With PBEsol ΔSCF on HSE06 geometries, we obtain for a Hf atom (bonded to 8 O at 2.05 to 2.60 Å; 3.3 Å from the defect's centre; 1.4 Å into the monoclinic HfO2 from the interface) at an O vacancy with added N (charge +2; spin moment 1 μB; 0.3 Å into the amorphous SiO2 from the interface) in a stack of monoclinic HfO2(001) on amorphous SiO2 (remark: atoms' shifts narrowly missed their lab check; one small model of the interface; includes a wider rearrangement of the stack; atoms move off their sites; the frozen core made Hf's shifts 21% too large in test molecules) an initial-state part of the defect-induced Hf 4f BE shift (same atom, with vs. without the defect) of 0.81 eV and a final-state contribution to the Hf 4f core-level shift relative to the same atom without the defect of -0.12 eV.

With PBEsol ΔSCF on HSE06 geometries, we obtain for a Hf atom (bonded to 6 O at 2.07 to 2.37 Å; 2.5 Å from the defect's centre; 3.5 Å into the amorphous HfO2 from the interface) at an O vacancy (charge -2; spin moment 2 μB; 5.1 Å into the amorphous HfO2 from the interface) in a stack of amorphous Al2O3 capped with amorphous HfO2 (remark: atoms' shifts narrowly missed their lab check; one small model of the interface; includes a wider rearrangement of the stack; the frozen core made Hf's shifts 21% too large in test molecules) an initial-state part of the defect-induced Hf 4f BE shift (same atom, with vs. without the defect) of -0.88 eV and a final-state contribution to the Hf 4f core-level shift relative to the same atom without the defect of -0.81 eV.